DFT results

RPBE run on orthorhombic SnGeSiCO8 in Imm2 finished: me* = 0.39 m_e